{"compound": "orthorhombic Na5 O4 Tl1", "space_group": "Pbca, #61", "method": "r²SCAN", "G-modulus [GPa]": 25, "tensile modulus [GPa]": 65}
{"compound": "triclinic B2 Fe1 Hf1 O6", "space_group": "P-1, #2", "method": "r2SCAN+U", "G-modulus [GPa]": 57, "tensile modulus [GPa]": 152}
{"compound": "monoclinic Ga1 K1 O8 Ti3", "space_group": "P2/m, #10", "method": "r²SCAN", "G-modulus [GPa]": 46, "tensile modulus [GPa]": 125}
{"compound": "tetragonal Al1 Mg2 Na1 Te4", "space_group": "I-42m, #121", "method": "r2SCAN+rVV10", "G-modulus [GPa]": 10, "tensile modulus [GPa]": 27}